Simulation summary

Crystal & Space group & System & Method & Remark & Result \\
\hline
surface reaction SiHN(C(CH3)(NCH3))(CH3)(ads) → Me-amd(ads) + SiH(ads) on CoSi2(110) (Co/Si termination) & - & Me-amd: N,N'-dimethylacetamidinate & rev-vdW-DF2 & not checked against measurements & reaction energy (each species adsorbed separately) -0.58 eV \\
Cl on O's site in amorphous Ga2O3 & - & at an O site originally bonded to Ga at 1.86 Å, Ga at 1.86 Å, Ga at 1.91 Å & HISS & a learned potential made the glass; not checked against measurements; one site in one model & Fermi level, counted upwards from the conduction band minimum, at which the ion takes two electrons and parts into a neutral O vacancy and a distant ion (charge +1) -0.96 eV \\
monoclinic ZrO2 & P21/c, No. 14 & Nb(Zr)–Ga(Zr) pair, charge +1, spin 1/2, about C1 symmetry, nucleus: Zr with 7 O at 2.04 to 2.31 Å, 2.31 Å from the atom with the most spin & PBEsol on HSE06 geometries & a lower, rearranged state exists & quadrupole coupling eQVzz/h of ⁹¹Zr -23.9 MHz; net spin on the atom (in its Voronoi cell) -0.010 electrons \\
bixbyite In2O3 & - & point defect Te(O), μ_tot(q = +1) = 1 μB, μ_tot(q = 0) = 0 μB & r2SCAN meta-GGA & one charge is never the lowest (negative U); such barriers missed their lab check, and real ones can be far lower & classical capture barrier from the configuration-coordinate curves (electron capture at charge +1) 0.12 eV \\
H-terminated Ge(111) (one H per surface Ge atom) & - & etch step (*Ge)GeH2Cl + HF(g) → *GeH + GeH2ClF(g) (HF breaking the last Ge-Ge back bond), A_cell = 1.25 nm² & rev-vdW-DF2//r2SCAN+rVV10 & not checked against measurements & adsorption energy before reaction (negative if bound) -0.29 eV; reaction energy (from the separated reactants to the separated products) 0.15 eV; reaction energy (from the separated reactants to the adsorbed products, before desorption) -0.02 eV; desorption energy of the gaseous product 0.17 eV \\
clean AlN(10-10) & - & ordered monolayer of the sulfonic acid C6H6O3S (R-SO3H → RSO3* + H*, R = phenyl, H* on a surface anion), 2.59 molecules/nm², 2 per cell & rev-vdW-DF2 & this kind of calculation missed its lab check; such changes were mostly too negative & change in work function on coating (the step in the vacuum level, with no band bending) -0.96 eV \\
ZnO & - & point defect Os(Zn), charge +3, spin 1/2, about Cs symmetry, nucleus: O with 1 Os at 1.85 Å and 3 Zn at 2.12 to 2.19 Å, 1.85 Å from the atom with the most spin, mean of 2 alike & HSE06 hybrid DFT & - & isotropic ¹⁷O hyperfine coupling a -1.96 MHz; axial ¹⁷O hyperfine coupling b (A∥ = a + 2b) -6.02 MHz; quadrupole coupling eQVzz/h of ¹⁷O 6.23 MHz; field-gradient asymmetry η 0.66; net spin on the atom (in its Voronoi cell) 0.022 electrons; net p spin on the atom (in its PAW sphere) 0.008 electrons \\
alpha-quartz GeO2 & - & Va(O)–F(O) pair, spin-1/2 center with charge 0 and roughly C1 symmetry & PBEsol on HSE06 geometries & this charge is never the stable one & net spin on all the F atoms 0.01 electrons; net spin on all the Ge atoms 0.57 electrons; net spin on all the O atoms 0.42 electrons \\
vapor-phase ligand metathesis of Co(CH2CHCH2)(CO)3 with SiH2I2 giving CoI(CO)3 and SiH2ICH2CHCH2 & - & - & PBE0-D3(BJ)//ωB97X-D3(BJ) & not checked against measurements & activation enthalpy at 298 K (from separated reactants, triplet path) 106.3 kJ/mol \\
hydroxylated MgO(111), with 13.1 bridging OH per nm² & - & C atom (bonded to 2 H, C and Zn; one of 2 alike) of intact adsorbed ZnEt2, coverage 1.09 per nm² & PBEsol ΔSCF on r2SCAN+rVV10 geometries & not checked against measurements & core-level C 1s binding-energy shift (relative to C bonded to 2 H, C and Zn in gaseous ZnEt2) -2.71 eV \\
a-Al2O3 on a-InGa3Zn2O8 & - & O atom (bonded to 3 Al at 1.80 to 2.06 Å; 5.1 Å from the defect's centre; 3.2 Å into the amorphous Al2O3 from the interface) at an O vacancy (charge 0; 1.2 Å into the amorphous Al2O3 from the interface) in a stack & HSE06 ΔSCF & atoms' shifts narrowly missed their lab check; one small model of the interface; includes a wider rearrangement of the stack; atoms move off their sites & core-level O 1s binding-energy shift (relative to the same atom without the defect) 0.49 eV \\
gallium on the hafnium site near the interface of a-HfO2 on a-In3GaZn2O8 & - & distance to interface 1 = 0.1 Å, in a-In3GaZn2O8, O coordination number 6 & HSE06 hybrid DFT & one site in one model; involves a charge at which the stack's own anions bond to each other; this method missed its lab check & effective correlation energy U (charge 0) -0.74 eV \\
amorphous In-Ga-Zn-O (In:Ga:Zn = 1:3:6) & - & O atom (bonded to 2 Ga and 2 Zn; 2.84 Å from the defect) at interstitial H (charge -1; as a hydroxyl; nearest metals Zn at 2.4 Å, Ga at 2.4 Å, Ga at 2.6 Å, Ga at 2.8 Å and Zn at 3.1 Å) & r2SCAN meta-GGA & not checked against measurements; a learned potential made the glass; metals trap two of the electrons, and in HSE06 such forms are almost never as stable as charge +1; without the cell's charged background, about 0.2 eV higher per unit of positive charge; with the core hole its sign may differ & initial-state O 1s binding-energy shift (relative to its element's mean in the defect-free film) 0.72 eV; initial-state O 1s binding-energy shift (relative to the same atom without the defect) -0.11 eV \\
gaseous SiH3(OiPr) & - & name: isopropoxysilane & binary-encounter-Bethe (BEB) theory on Hartree-Fock orbitals with an ωB97M-V threshold & this method missed its lab check & peak total electron-impact ionization cross section 13.1 Å² \\
monoclinic HfO2 & - & Sc(Hf)–Mg(Hf) pair, ground-state structure at each charge state q & r2SCAN meta-GGA & not checked against measurements & relaxation volume (charge -1, Fermi level at the valence band top) 0.9 Å³; relaxation volume (charge -1, Fermi level at the conduction band bottom) 0.0 Å³; slope of the formation energy with tensile biaxial strain in the (001) plane (charge -1, Fermi level at the valence band top) -15 meV/%; slope of the formation energy with tensile strain under uniaxial stress along [100] (charge -1, Fermi level at the valence band top) -74 meV/% \\
ordered Mg0.25Zn0.75Se & P-43m, No. 215 & point defect Mo(Zn), ordered alloy & DD-RSH-CAM & - & distance from the Mo atom to its nearest neighbour, Se (charge -1) 2.62 Å; displacement of the Mo atom from the lattice site (charge -1) 0.03 Å \\